Co$_2$AgCu (space group R-3m) (collinear uudd ordering) was studied in WC, where its net magnetic moment μ equals 0.00 Bohr magnetons per atom.
Within PET-OMat-S (machine-learned potential), Hf$_3$Co$_4$Al (space group R-3m) is found to have a formation energy from the elements of -0.47 eV per atom.
HfIrSi (space group Pnma) was studied in optB88-vdW (remark: doubtful: it includes the strain energy of another functional's geometry), where its formation energy from the elements equals -1.03 eV per atom.
ScFeSi (space group Pnma) was studied in LDA, where its average DOS within approximately ±0.4 eV of the Fermi level equals 1.004 states/eV per atom.
Within PBEsol, MgSiO$_3$ post-perovskite (+2.4% uniaxial deformation along [100]) is found to have an electron effective mass of 0.37 m0.
Within BEEF-vdW, YFeO$_3$ (space group R-3c) (remark: doubtful: it includes the strain energy of another functional's geometry) is found to have a formation energy from the elements of -2.38 eV per atom.
IrFe$_8$ (space group I4/mmm) was studied in AM05, where its net magnetic moment μ equals 0.00 Bohr magnetons per atom.
Ba$_2$MnS$_3$ (space group Pnma) was studied in PBEsol (remark: not the ground state), where its electron effective mass equals 1.31 m0.